Calculated properties

r2SCAN+rVV10 run on Al5Co2Ta (space group I4/mmm), point defect V_Ta^×, 40 atoms per supercell finished: density of states within about 0.4 eV of the Fermi level = 0.297 states/eV per atom
r2SCAN+rVV10 run on sodalite-type Al6Cd4O12Te, point defect Al_Cd^×, 46-site supercell, all Δμ = 0 relative to the elemental phases finished: formation energy = -1.06 eV
HSE06 run on ullmannite-type IrSbSe (001) (space group P2_13), 9.3-Å-thick slab finished: electron affinity = 4.52 eV
PBEsol run on AlCu8, (100) slab, approx. thickness: 8 Å, orientation: {110} (parent cubic basis), substitution: Co for outermost Cu finished: computed band gap = 0.00 eV
PET-OMat-S (machine-learned potential) run on Ni5PtMn2 (space group Pbam), point defect V_Mn^×, 32-site supercell, all Δμ = 0 relative to the elemental phases finished: formation energy = 2.22 eV
GLLB-SC run on Cd8ZnBeS4Te6 (space group Pm) finished: electron effective mass = 0.12 electron masses
HSE06 run on D019 Ir3Mo, point defect Pt_Ir, on 1 of 18 sublattice sites finished: substitution energy = 0.45 eV
PBEsol run on Ba2MgAsSb (space group Cmc21), (100) surface, 7.1 Å film finished: computed band gap = 0.15 eV